Computed values

the Fd-3m HfW$_2$(110)/R32 Ga$_7$Te$_{10}$(01-12) contact was studied in r²SCAN+rVV10 with HSE06 band edges (remark: this method failed a lab check: a barrier's change between two metals on one substrate), where its barrier height Φ$_{Bn}$ equals 0.92 eV and its barrier height Φ$_{Bp}$ equals 0.57 eV.

Within r²SCAN+rVV10 with HSE06 band edges, the Fm-3m LaSb(100)/P4/nmm NdOBr(001) contact (remark: this method failed a lab check: a barrier's change between two metals on one substrate; 4f levels left out) is found to have a barrier height Φ$_{Bn}$ of 1.39 eV and a barrier height Φ$_{Bp}$ of 4.10 eV.